Q: What does r2SCAN give for Cs3AuO3 [C2/m]?
A: The electronic permittivity by r2SCAN is 3.79.

Q: What does r2SCAN give for ScAl(OH)6 [Pc]?
A: The electronic permittivity by r2SCAN is 2.72.

Task: estimate the r2SCAN result for NaSCN [Pnma].
Answer: electronic permittivity by r2SCAN 2.67

Q: What does r2SCAN give for LaAlH6 [R-3m]?
A: The electronic permittivity by r2SCAN is 5.57.

Task: estimate the r2SCAN result for zinc fluorogermanate (ZnGeF6) [Pnn2].
Answer: electronic permittivity by r2SCAN 2.05

Task: estimate the r2SCAN result for Pt2HfO6 [P-31m].
Answer: electronic permittivity by r2SCAN 7.00

Task: estimate the r2SCAN result for SrAuTeF [Cmme].
Answer: electronic permittivity by r2SCAN 6.36

Q: What does r2SCAN give for RbAl(SeO4)2 [P-1]?
A: The electronic permittivity by r2SCAN is 2.47.

Q: What does r2SCAN give for NaAgSnSe2 [Pmn2_1]?
A: The electronic permittivity by r2SCAN is 16.65.

Task: estimate the r2SCAN result for cadmium phosphorus triselenide (Cd2P2Se6) [R-3].
Answer: electronic permittivity by r2SCAN 6.50

Task: estimate the r2SCAN result for rubidium calcium trichloride (RbCaCl3) [R-3].
Answer: electronic permittivity by r2SCAN 2.39

Q: What does r2SCAN give for rubidium hexafluorobismuthate (RbBiF6) [R-3]?
A: The electronic permittivity by r2SCAN is 2.29.

Q: What does r2SCAN give for Sr3Lu2O5Cl2 [I4/mmm]?
A: The electronic permittivity by r2SCAN is 3.52.

Task: estimate the r2SCAN result for chalcopyrite CuAlS2 [I-42d].
Answer: electronic permittivity by r2SCAN 6.02

Q: What does r2SCAN give for BaAlO(BO3) [P2_12_12_1]?
A: The electronic permittivity by r2SCAN is 2.72.

Task: estimate the r2SCAN result for NaLiBa2F6 [Fm-3m].
Answer: electronic permittivity by r2SCAN 2.44

Task: estimate the r2SCAN result for BeB2S4 [I-4].
Answer: electronic permittivity by r2SCAN 6.16

Q: What does r2SCAN give for Cs2CaCl4 [I4/mmm]?
A: The electronic permittivity by r2SCAN is 2.51.

Task: estimate the r2SCAN result for vacancy-ordered double perovskite Rb2PdBr6 [Fm-3m].
Answer: electronic permittivity by r2SCAN 4.96

Q: What does r2SCAN give for BaCaMo2O8 [C2/c]?
A: The electronic permittivity by r2SCAN is 2.82.

Task: estimate the r2SCAN result for Lu2TeO6 [P321].
Answer: electronic permittivity by r2SCAN 3.70

Task: estimate the r2SCAN result for KCuP2S6 [P1].
Answer: electronic permittivity by r2SCAN 5.78

Task: estimate the r2SCAN result for Cs2LiVO4 [Cmc2_1].
Answer: electronic permittivity by r2SCAN 2.95

Task: estimate the r2SCAN result for potassium calcium trichloride (KCaCl3) [R3c].
Answer: electronic permittivity by r2SCAN 2.51